crystal & method & remark & log10(k_rev/s⁻¹) at 300 °C, per site at unit coverages \\
\hline
surface reaction RuCl₂(CO)₃(ads) + B(ads) → RuCl(CO)₃(ads) + BCl(ads) on Ru(0001) & harmonic transition-state theory on rev-vdW-DF2 & this method missed its lab check on barriers; a ligand is bound by another atom than usual & 1.9 \\